First-principles data

When TiOF (space group P4/mmm) is calculated with r²SCAN, the modulus of elasticity in shear is 104 GPa and the Young modulus is 266 GPa.
When the (310) Cu1 Ti3 surface (space group Pm$\bar{3}$n) is calculated with GGA-PBEsol, the surface energy σ is 2.33 J/m².
We ran Meep, on r2SCAN on B2 Ir2 Nb1 (space group Cc) and found that its contrast for dense lines and spaces on the mask is 95.3 % and its two-pitch best-focus delta of the mask is 5.3 nm.
We ran r²SCAN on Cd1 O4 Pt3 (space group Pm$\bar{3}$n) and found that its E$_{form}$ is -0.63 eV/atom.
Experimentally, SiC (P63mc) has a density of 3.22 g/cm³ (4H, 298 K, from lattice parameters). Experimentally, SiC (phase not stated) has a cohesive energy of 1230 kJ/mol (298 K, enthalpy of atomization at 25 C). We ran r2SCAN+rVV10 on 4H-SiC (space group P63mc) and found that its crystal density is 3.23 g/cm^3, its formation energy with respect to competing phases is -323 meV atom⁻¹ and its cohesive energy of the solid is 6.59 eV/atom.
We ran r²SCAN on C1 N4 Si2 (space group Cmc2$_1$) and found that its E$_{form}$ is -0.77 eV/atom.
We ran rev-vdW-DF2 on PF$_3$ (phosphorus trifluoride) (space group P6$_3$mc) and found that its E$_{form}$ is -2.38 eV/atom.
In the lab, GeTe (R3m) shows a cohesive energy of 589 kJ/mol (heats of formation). In the lab, GeTe (rhombohedral, R3m) shows a density of 6.18 g/cm³ (300 K). We ran r2SCAN+rVV10 on GeTe (germanium telluride) (space group P2$_1$3) and found that its crystal density is 6.09 g/cm^3, its formation energy with respect to competing phases is 44 meV atom⁻¹ and its cohesive energy of the solid is 3.29 eV/atom.
We ran r2SCAN+rVV10 on the (103) Ge1 O6 Ti2 surface (space group I4$_1$/amd) and found that its E$_{vac}$ − E$_{VBM}$ is 7.67 eV.
We ran r²SCAN on the (114) Al1 Ge1 In1 Sb4 Zn1 surface (space group I$\bar{4}$) (remark: may be polar) and found that its surface energy σ is 0.61 J/m².
We ran r²SCAN on Br3 Cl9 Cs4 Sn2 (space group P4mm) and found that its net magnetic moment μ is 0.00 Bohr magnetons per atom.
When Ga2 Pt1 Te2 (space group R$\bar{3}$m) is calculated with r²SCAN, the crystal density is 7.90 g/cm^3, the formation energy with respect to competing phases is 160 meV atom⁻¹, the cohesive energy of the solid is 3.55 eV/atom and the Fermi-level density of states is 0.22 per eV per atom.
We ran r2SCANh on Ba1 O6 Pb1 Ti2 (space group I4mm) and found that its E$_{form}$ is -2.99 eV/atom.
When Al5Rh(BO3)6 (space group P-3) is calculated with r²SCAN, the theoretical band gap is 2.71 eV.
We ran r2SCAN+rVV10 on S1 Sb1 Sc1 Se2 (space group I4/m) and found that its crystal density is 4.09 g/cm^3, its formation energy with respect to competing phases is 65 meV atom⁻¹ and its cohesive energy of the solid is 4.23 eV/atom.
When Li2 Mg1 Si1 (space group F$\bar{4}$3m) (temperature: 300) is calculated with Boltzmann equation in r2SCAN, the Tr(κ$_L$)/3 (r2SCAN, T = 300 K) is 3.34 W/(m K), the κ$_{lat}$ along the lowest-conductivity axis (T = 300 K, BTE, r²SCAN) is 3.34 W/(m K), the ratio of largest to smallest principal lattice thermal conductivity at 300 K from the phonon Boltzmann equation at the r²SCAN level is 1.00, the r2SCAN Boltzmann-equation mean phonon linewidth relative to frequency at 300 K is 6.10 % and the fractional contribution of intermode tunnelling to κ$_{ph}$ at T = 300 K from the phonon Boltzmann equation in r2SCAN is 17.00 %.